DFT results

Compound & Space group & Functional & Result \\
\hline
Ta$_2$V$_3$Ge & P6$_3$/mmc, hexagonal & r2SCAN & ΔH$_f$ -0.29 eV/atom \\
Hf$_4$Be$_2$GeSiTe$_2$ & Pmm2, orthorhombic & r²SCAN+rVV10, harmonic & RMS displacement of Ge along one axis at 298 K (r2SCAN+rVV10) 0.064 Å \\
NiFeO$_3$ & R$\bar{3}$, rhombohedral & r2SCAN & K$_0$ 208 GPa \\
InSn$_4$ & P6/mmm, hexagonal & PBEsol & mean atomic volume 26.6 Å^3/atom \\